* α-cristobalite SiO2(101) surface with 4.9 single silanol groups per nm², band of the O-H stretch of weakly hydrogen-bonded OH bonded to Ga and Si (one mode per cell) at the reacting site before the step Ga-O-H* + HfCl4 → Ga-O-HfCl3* + HCl (earlier: GaMe3 binds at O-H and loses Me as CH4, then H2O replaces the grafted group's Me with OH, releasing CH4 (twice)), 1.6 nm² supercell: DFT-PBEsol (remark: not checked against measurements; another conformer than in r2SCAN+rVV10) I_IR per cell (E ⊥ surface) 9.2 km/mol